We ran PBEsol on Au₂AgCu (space group Fm-3m) (lattice parameters set to Pt₂AgCu values) and found that its mean nearest-neighbor separation is 2.665 angstrom and its ⟨d_NN⟩ (Au site, 8-fold coordination) is 2.665 angstrom.
We ran rVV10 on SnZnS2 (space group P-6m2) (on the lattice of PbZnS2) and found that its mean nearest-neighbor separation is 2.473 angstrom and its ⟨d_NN⟩ (Sn site, 3-fold coordination) is 2.667 angstrom.
We ran r2SCAN on YScGa4N6 (space group Cm) (+1.6% biaxial strain in the (100) plane, other dimensions held) and found that its mean nearest-neighbor separation is 2.008 angstrom, its minimum distance from Sc to its nearest neighbors is 2.138 angstrom and its distance from Sc to its farthest first-shell neighbor is 2.147 angstrom.
When VPtS₄ (space group P2/m) (lattice parameters set to TaPtS₄ values) is calculated with PBE+D3(BJ), the mean nearest-neighbor separation is 2.391 angstrom and the ⟨d_NN⟩ (V site, 6-fold coordination) is 2.398 angstrom.
When a 2D sheet of PtSTe is calculated with PBEsol, the mean nearest-neighbor separation is 2.512 angstrom, the vertical height h between the lowest and highest atoms is 3.075 angstrom, the cell parameter a is 3.545 angstrom and the ⟨d_NN⟩ (Pt site, 6-fold coordination) is 2.570 angstrom.
When a 2D sheet of HfO₂ (lattice parameters set to PtO₂ values) is calculated with PBE, the mean nearest-neighbor separation is 2.079 angstrom, the vertical height h between the lowest and highest atoms is 2.010 angstrom and the ⟨d_NN⟩ (Hf site, 6-fold coordination) is 2.079 angstrom.
We ran LDA on K₂Se (space group Fm-3m) (lattice parameters set to K₂S values) and found that its mean nearest-neighbor separation is 3.118 angstrom and its ⟨d_NN⟩ (Se site, 8-fold coordination) is 3.118 angstrom.
When Ge₂C₃ (space group R-3m) (lattice parameters set to Si₂C₃ values) is calculated with rVV10, the mean nearest-neighbor separation is 1.759 angstrom and the mean first-shell distance at the Ge site is 2.029 angstrom.
We ran PBE on Pb2LaNbO6 (space group C2/m) (+1% biaxial strain in the (010) plane, other dimensions held) and found that its mean nearest-neighbor separation is 2.150 angstrom, its minimum distance from Pb to its nearest neighbors is 2.474 angstrom and its distance from Pb to its farthest first-shell neighbor is 2.571 angstrom.
We ran r2SCAN on CdHgS₂ (space group Cm) (uniaxial [100] strain of +1%, laterally clamped) and found that its mean nearest-neighbor separation is 2.561 angstrom, its minimum distance from Cd to its nearest neighbors is 2.555 angstrom and its distance from Cd to its farthest first-shell neighbor is 2.564 angstrom.
When AuTlI₄ (space group P2₁/c) (+1.5% biaxial strain parallel to (001), zero out-of-plane strain) is calculated with rev-vdW-DF2, the mean nearest-neighbor separation is 2.813 angstrom, the minimum distance from I to its nearest neighbors is 2.667 angstrom and the distance from I to its farthest first-shell neighbor is 2.697 angstrom.
We ran PBE on PbZn₅S₆ (space group P3m1) (lattice parameters set to CdZn₅S₆ values) and found that its mean nearest-neighbor separation is 2.360 angstrom and its ⟨d_NN⟩ (Pb site, 4-fold coordination) is 2.762 angstrom.
When TiNbN₂ (space group Pmm2) (lattice parameters set to TiWN₂ values) is calculated with r2SCAN, the mean nearest-neighbor separation is 2.151 angstrom and the ⟨d_NN⟩ (Nb site, 6-fold coordination) is 2.177 angstrom.
When CdHgSTe (space group P3m1) (+2.4% uniaxial strain along [0001], other dimensions held) is calculated with PBEsol, the mean nearest-neighbor separation is 2.634 angstrom, the minimum distance from Te to its nearest neighbors is 2.784 angstrom and the distance from Te to its farthest first-shell neighbor is 2.854 angstrom.
We ran PBE+D3(BJ) on tetradymite-type Sb₂SeTe₂ (space group R-3m) (+1.6% biaxial strain parallel to (0001), zero out-of-plane strain) and found that its mean nearest-neighbor separation is 3.009 angstrom, its minimum distance from Te to its nearest neighbors is 3.005 angstrom and its distance from Te to its farthest first-shell neighbor is 3.005 angstrom.
When KHgCl3 (space group Pm-3m) (on the lattice of KCdCl3) is calculated with PBEsol, the mean nearest-neighbor separation is 2.792 angstrom and the ⟨d_NN⟩ (Hg site, 6-fold coordination) is 2.579 angstrom.
We ran r²SCAN+D3(BJ) on WMo3S4Te4 (space group Pm) (+1.5% biaxial strain in the (001) plane, other dimensions held) and found that its mean nearest-neighbor separation is 2.534 angstrom, its minimum distance from W to its nearest neighbors is 2.389 angstrom and its distance from W to its farthest first-shell neighbor is 2.857 angstrom.
When L12 AuCu₃ (under +0.75% shear between [110] and [001]) is calculated with PBEsol, the mean nearest-neighbor separation is 2.631 angstrom, the minimum distance from Cu to its nearest neighbors is 2.631 angstrom and the distance from Cu to its farthest first-shell neighbor is 2.645 angstrom.
When HfVO₄ (space group Cmmm) (lattice parameters set to TiVO₄ values) is calculated with PBE, the mean nearest-neighbor separation is 1.911 angstrom and the ⟨d_NN⟩ (Hf site, 6-fold coordination) is 2.018 angstrom.
When Ag₄CuNiSn₂ (space group Pm) (-3.6% biaxial strain parallel to (001), zero out-of-plane strain) is calculated with PBE, the mean nearest-neighbor separation is 2.755 angstrom, the minimum distance from Ni to its nearest neighbors is 2.698 angstrom and the distance from Ni to its farthest first-shell neighbor is 3.134 angstrom.
We ran PBE on Si₂GeSn (space group Pm) (+4.5% biaxial strain parallel to (010), zero out-of-plane strain) and found that its mean nearest-neighbor separation is 2.523 angstrom, its minimum distance from Si to its nearest neighbors is 2.448 angstrom and its distance from Si to its farthest first-shell neighbor is 2.773 angstrom.
We ran PBE on ZrGeH₃ (space group Cmcm) (lattice parameters set to ZrPbH₃ values) and found that its mean nearest-neighbor separation is 1.980 angstrom and its ⟨d_NN⟩ (Ge site, 2-fold coordination) is 1.955 angstrom.
We ran PBEsol on W₄Mo₃ (space group Fmm2) (uniaxial [010] strain of +2%, laterally clamped) and found that its mean nearest-neighbor separation is 2.723 angstrom, its minimum distance from W to its nearest neighbors is 2.721 angstrom and its distance from W to its farthest first-shell neighbor is 2.760 angstrom.
We ran PBE+D3(BJ) on Ta₂WMoS₈ (space group Cm) (under +4.5% shear between [010] and [100]) and found that its mean nearest-neighbor separation is 2.418 angstrom, its minimum distance from W to its nearest neighbors is 2.415 angstrom and its distance from W to its farthest first-shell neighbor is 2.426 angstrom.
When Cd₂SSe (space group P3m1) (-4.5% biaxial strain parallel to (0001), zero out-of-plane strain) is calculated with PBEsol, the mean nearest-neighbor separation is 2.472 angstrom, the minimum distance from Cd to its nearest neighbors is 2.443 angstrom and the distance from Cd to its farthest first-shell neighbor is 2.552 angstrom.
We ran PBE on IrO₂ (space group Fm-3m) (lattice parameters set to HfO₂ values) and found that its mean nearest-neighbor separation is 2.196 angstrom and its ⟨d_NN⟩ (Ir site, 8-fold coordination) is 2.196 angstrom.
We ran PBE on Be₄Se₃S (space group P-43m) (-3% biaxial strain parallel to (111), zero out-of-plane strain) and found that its mean nearest-neighbor separation is 2.131 angstrom, its minimum distance from S to its nearest neighbors is 2.095 angstrom and its distance from S to its farthest first-shell neighbor is 2.126 angstrom.
We ran PBE on SnHfO₄ (space group Cmmm) (lattice parameters set to SnGeO₄ values) and found that its mean nearest-neighbor separation is 1.997 angstrom and its ⟨d_NN⟩ (Hf site, 6-fold coordination) is 2.013 angstrom.
We ran PBE on CaMgCuS₃ (space group P-6) (uniaxial [0001] strain of +3%, laterally clamped) and found that its mean nearest-neighbor separation is 2.413 angstrom, its minimum distance from Cu to its nearest neighbors is 2.230 angstrom and its distance from Cu to its farthest first-shell neighbor is 2.230 angstrom.
When Ga₂SeS (space group P6₃mc) is calculated with PBE+D3(BJ), the mean nearest-neighbor separation is 2.409 angstrom, the cell parameter a is 3.680 angstrom, the unit-cell parameter c is 15.68 angstrom and the ⟨d_NN⟩ (Ga site, 4-fold coordination) is 2.418 angstrom.
We ran PBE on Pb₃ZrTi₂O₉ (space group Pm) (+1.6% biaxial strain parallel to (010), zero out-of-plane strain) and found that its mean nearest-neighbor separation is 2.024 angstrom, its minimum distance from O to its nearest neighbors is 1.733 angstrom and its distance from O to its farthest first-shell neighbor is 2.156 angstrom.
We ran PBEsol on In₂AlP₂Sb (space group Imm2) (lattice parameters set to In₂AlAs₂Sb values) and found that its mean nearest-neighbor separation is 2.591 angstrom and its ⟨d_NN⟩ (P site, 4-fold coordination) is 2.593 angstrom.